amorphous Ga0.6Hf0.4O1.03N0.44 on SiGe3 by DFT-r2SCAN (remark: a learned potential made the glass; this method failed its lab check) → ρ (insulator) 7.105 g/cm^3, high-frequency dielectric constant of the insulator 4.468
amorphous Dy0.7Al0.3O1.5/4H-SiC insulator-semiconductor interface by DFT-r2SCAN (remark: a learned potential made the glass) → ρ (insulator) 6.881 g/cm^3, high-frequency dielectric constant of the insulator 3.463
amorphous HfO1.71N0.19/ML WS2 insulator-semiconductor interface by DFT-r2SCAN (remark: a learned potential made the glass; this method failed its lab check) → ρ (insulator) 9.211 g/cm^3, high-frequency dielectric constant of the insulator 4.431
amorphous Dy0.7La0.3O1.5/4H-SiC insulator-semiconductor interface by DFT-r2SCAN (remark: a learned potential made the glass) → ρ (insulator) 7.508 g/cm^3, high-frequency dielectric constant of the insulator 3.966
amorphous La0.7Sr0.3O1.35/4H-SiC insulator-semiconductor interface by DFT-r2SCAN (remark: a learned potential made the glass) → ρ (insulator) 5.255 g/cm^3, high-frequency dielectric constant of the insulator 3.734
amorphous MgZnO2/Si insulator-semiconductor interface by DFT-r2SCAN (remark: a learned potential made the glass; this method failed its lab check) → ρ (insulator) 4.159 g/cm^3, high-frequency dielectric constant of the insulator 3.483
amorphous Si0.7Hf0.3O1.71N0.19/GaN insulator-semiconductor interface by DFT-r2SCAN (remark: a learned potential made the glass) → ρ (insulator) 3.913 g/cm^3, high-frequency dielectric constant of the insulator 2.648
amorphous GeO2/3C-SiC insulator-semiconductor interface by DFT-r2SCAN (remark: a learned potential made the glass; this method failed its lab check) → ρ (insulator) 3.559 g/cm^3, high-frequency dielectric constant of the insulator 2.553
amorphous Ta0.6Ca0.4O1.9/GaN insulator-semiconductor interface by DFT-r2SCAN (remark: a learned potential made the glass) → ρ (insulator) 5.739 g/cm^3, high-frequency dielectric constant of the insulator 3.424
amorphous Zr0.7Er0.3O1.85/4H-SiC insulator-semiconductor interface by DFT-r2SCAN (remark: a learned potential made the glass) → ρ (insulator) 6.297 g/cm^3, high-frequency dielectric constant of the insulator 4.297
amorphous Tb0.8Mg0.2O1.4/GaN insulator-semiconductor interface by DFT-r2SCAN (remark: a learned potential made the glass) → ρ (insulator) 7.201 g/cm^3, high-frequency dielectric constant of the insulator 3.712
amorphous SiO2/InAs insulator-semiconductor interface by DFT-r2SCAN (remark: a learned potential made the glass; this method failed its lab check) → ρ (insulator) 2.308 g/cm^3, high-frequency dielectric constant of the insulator 2.179
amorphous Ga0.6Y0.4O0.91N0.39/InGaAs2 insulator-semiconductor interface by DFT-r2SCAN (remark: a learned potential made the glass; this method failed its lab check) → ρ (insulator) 5.077 g/cm^3, high-frequency dielectric constant of the insulator 4.200
amorphous Mg0.7Ta0.3O1.45 on Ge by DFT-r2SCAN (remark: a learned potential made the glass; this method failed its lab check) → ρ (insulator) 5.196 g/cm^3, high-frequency dielectric constant of the insulator 3.300
amorphous Sc2Ti2O7/AlGaAs2 insulator-semiconductor interface by DFT-r2SCAN (remark: a learned potential made the glass; this method failed its lab check) → ρ (insulator) 3.441 g/cm^3, high-frequency dielectric constant of the insulator 4.305
amorphous P0.9Hf0.1O2.45/Ge insulator-semiconductor interface by DFT-r2SCAN (remark: a learned potential made the glass; this method failed its lab check) → ρ (insulator) 2.386 g/cm^3, high-frequency dielectric constant of the insulator 2.108
amorphous TaO2.14N0.24/ML WSe2 insulator-semiconductor interface by DFT-r2SCAN (remark: a learned potential made the glass; this method failed its lab check) → ρ (insulator) 7.272 g/cm^3, high-frequency dielectric constant of the insulator 4.329
amorphous Si0.7P0.3O2.15/4H-SiC insulator-semiconductor interface by DFT-r2SCAN (remark: a learned potential made the glass) → ρ (insulator) 2.165 g/cm^3, high-frequency dielectric constant of the insulator 2.098
amorphous Dy0.8Si0.2O1.6/InP insulator-semiconductor interface by DFT-r2SCAN (remark: a learned potential made the glass; this method failed its lab check) → ρ (insulator) 7.271 g/cm^3, high-frequency dielectric constant of the insulator 3.515
amorphous Zr0.9Ta0.1O2.05/GaN insulator-semiconductor interface by DFT-r2SCAN (remark: a learned potential made the glass) → ρ (insulator) 5.495 g/cm^3, high-frequency dielectric constant of the insulator 4.392
amorphous Sc2Zr2O7/ML WSe2 insulator-semiconductor interface by DFT-r2SCAN (remark: a learned potential made the glass; this method failed its lab check) → ρ (insulator) 4.495 g/cm^3, high-frequency dielectric constant of the insulator 4.318
amorphous Y2O3/InGaAs2 insulator-semiconductor interface by DFT-r2SCAN (remark: a learned potential made the glass; this method failed its lab check) → ρ (insulator) 4.997 g/cm^3, high-frequency dielectric constant of the insulator 3.810
amorphous Sc0.6Zr0.4O1.7/GaN insulator-semiconductor interface by DFT-r2SCAN (remark: a learned potential made the glass) → ρ (insulator) 4.376 g/cm^3, high-frequency dielectric constant of the insulator 4.329
amorphous Si0.6Sc0.4O1.8/Ge insulator-semiconductor interface by DFT-r2SCAN (remark: a learned potential made the glass; this method failed its lab check) → ρ (insulator) 2.682 g/cm^3, high-frequency dielectric constant of the insulator 2.716